First-principles data

Within r2SCAN+U, tetragonal Sr$_2$YCu$_2$CrO$_8$ in P4/mmm is found to have a calculated smallest direct gap of 0.29 eV.